{"formula": "ordered Hf0.5Ti0.5O2", "sg": "Pmma", "expt.": "Hf0.5Ti0.5O2 (Pbcn): density 7.21 g/cm³", "xc": "r²SCAN", "density [g/cm³]": 6.32, "cohesive energy [eV/atom]": 7.26}
{"formula": "calcium metatantalate (CaTa2O6)", "sg": "P-31m", "expt.": "CaTa2O6 (phase not stated): band gap 4.0 eV", "xc": "r²SCAN", "computed band gap [eV]": 4.8}
{"formula": "beta-aluminum titanate", "xc": "r²SCAN", "bulk modulus [GPa]": 203}
{"formula": "Mo2NiO7", "sg": "P-1", "xc": "r2SCAN+U+rVV10", "shear modulus [GPa]": 40, "Young's modulus [GPa]": 104}
{"formula": "Al5BeCu5Mg9Te20", "sg": "I-4", "xc": "r2SCAN+rVV10", "volume [Å³ per atom]": 30}
{"formula": "Ac2AlLa2N3", "sg": "I4mm", "xc": "r²SCAN", "density [g/cm³]": 7.53, "energy above competing phases [meV/atom]": 48, "cohesive energy [eV/atom]": 5.25, "states at Fermi level [per eV per atom]": 0.37}
{"formula": "CoI18Pb8Tb18", "sg": "P-3m1", "xc": "r2SCAN+rVV10", "density [g/cm³]": 7.27, "energy above competing phases [meV/atom]": 30, "states at Fermi level [per eV per atom]": 0.28}
{"formula": "CuMg8Ni15O24", "sg": "Cm", "xc": "r2SCAN+U", "density [g/cm³]": 5.73, "energy above competing phases [meV/atom]": 14}
{"formula": "Ba40ZrBi15O16", "sg": "I4/mmm", "xc": "r2SCAN+rVV10", "remark": "the magnetic order is undecided", "largest atomic moment [μB]": 2.45, "magnetisation [T]": 0.00, "lead of parallel spins over the best other order [meV per magnetic atom]": -1}
{"formula": "LaPt3Be2", "sg": "Imm2", "xc": "r²SCAN", "net magnetic moment [μB per atom]": 0.0}
{"formula": "ordered Ba0.875Ca0.125O", "sg": "Fm-3m", "xc": "r²SCAN", "density [g/cm³]": 5.75, "energy above competing phases [meV/atom]": 56, "cohesive energy [eV/atom]": 5.20}
{"formula": "Cs12Br13", "sg": "C2/m", "xc": "a learned potential, on slabs that it relaxed and DFT didn't", "mean surface energy of the equilibrium shape, from slabs that a learned potential relaxed and DFT didn't [J/m²]": 0.14, "share of the equilibrium shape on its main form of face, from slabs that a learned potential relaxed and DFT didn't [%]": 54, "flatness of the equilibrium shape, from slabs that a learned potential relaxed and DFT didn't": 2.5, "elongation of the equilibrium shape, from slabs that a learned potential relaxed and DFT didn't": 1.05, "sphericity of the equilibrium shape, from slabs that a learned potential relaxed and DFT didn't": 0.79}